DFT results

Formula  Symmetry  Case  Functional  Remark  Result
Hg4S2SeTe  P3m1, trigonal  P3m1-ordered, unlike-pair fraction 20%  PBE0  doubtful: it includes the strain energy of another functional's geometry  energy relative to the P3m1 order with 40% unlike pairs -0.953 meV/atom
As2Ga3P  Imm2, orthorhombic  -  PET-OMAD-S (machine-learned potential)  -  lowest optical phonon at the zone centre (negative if imaginary) 71.31 cm⁻¹